DFT results

ZrB2, (11-20) film, about 9 Å thick by LDA -> density of states within about 0.2 eV of the Fermi level 0.448 states/eV per atom
platinum nickel silicide PtNiSi<sub>2</sub> in Pmn2<sub>1</sub>, (010)-oriented surface, t<sub>film</sub> = 10.7 Å by PBEsol -> density of states within about 0.2 eV of the Fermi level 0.340 states/eV per atom
La-In compound LaIn<sub>3</sub> in Pm-3m, neutral In vacancy (VIn), 32-atom supercell by PBEsol -> density of states within about 0.4 eV of the Fermi level 0.510 states/eV per atom
Cl<sub>2</sub>Cs<sub>2</sub>F<sub>4</sub>Si in I4/mmm by r²SCAN (remark: doubtful: the cell and its end members may not have kept one structure) -> energy of mixing from Cs2SiF6 and Cs2SiCl6 in the Fm-3m structure 7.396 meV/atom
BiO<sub>7</sub>SbSn<sub>2</sub> in Imma by PBE -> formation energy -1.35 eV/atom
Ag in Fm-3m, (001) surface, 8.3 Å film by LDA -> work function 4.60 eV; vs experiment: work function = 4.64 eV (fcc, single crystal, (001) face)
thallium vanadium oxide TlVO<sub>3</sub> in Pbcm, (010)-oriented surface, t<sub>film</sub> = 21.9 Å by PBEsol -> electron affinity 4.28 eV
(10-10)-oriented C<sub>2</sub>NbSi surface in P6<sub>3</sub>mc, t<sub>film</sub> = 11.0 Å by LDA -> surface energy 1.75 J/m2
(001)-oriented monoclinic O<sub>2</sub>Zr surface in P2<sub>1</sub>/c, t<sub>film</sub> = 5.2 Å by SevenNet-0 (machine-learned potential) -> surface energy 1.03 J/m2; vs experiment: O2Zr (monoclinic, P21/c): mean surface energy = 1.9 J/m² (surface enthalpy, derived from calorimetric data)
gallium aluminum phosphide GaAl<sub>2</sub>P<sub>3</sub> in P3m1, (11-20)-oriented surface, t<sub>film</sub> = 3.9 Å by AM05 (remark: doubtful: it includes the strain energy of another functional's geometry) -> surface energy 0.75 J/m2
WC-type NbN in P-6m2, (11-20) surface, 10.3 Å film by PBEsol -> mean distance to the nearest neighbour 2.154 Å, distance between the film's outermost nuclei 8.618 Å, shortest distance between two atoms 2.046 Å
titanium niobium nitride TiNbN<sub>2</sub> in P3m1, (11-20)-oriented surface, t<sub>film</sub> = 4.8 Å by PBE (remark: doubtful) -> density of states within about 0.2 eV of the Fermi level 0.281 states/eV per atom